{"formula": "Mo4Cr4CN7", "sg": "P3m1", "xc": "PBE", "remark": "doubtful", "mean density of states in a window of roughly ±0.4 eV centred on EF [states/eV per atom]": 0.579}
{"formula": "platinum ditelluride", "case": "sheet", "xc": "PBEsol", "VBM depth below vacuum [eV]": 4.83}